Calculated properties

We ran DFT-PBEsol on a neutral N vacancy (site 2 of 8) in In3GaAl4N8 [Cm] (32-atom cell, from the pure elements) and found that its formation energy is 3.7 eV.
We ran DFT-r2SCAN on C substituting for N (site 1 of 3) in ZrNb5N6 [P-6m2] (1 in 24) and found that its substitution energy is 1.6 eV.
We ran DFT-PBEsol on a (110)-oriented surface of FeVTa2 [Fm-3m] (10.8-Å-thick slab) and found that its density of states within about 0.2 eV of the Fermi level is 1.215 states/eV per atom.
When a (100)-oriented surface of CrBaS2 [P4/nmm] (6.8-Å-thick slab) is calculated with DFT-PBEsol, the mean distance to the nearest neighbour is 2.527 Å, the distance between the film's outermost nuclei is 4.728 Å and the shortest distance between two atoms is 2.313 Å.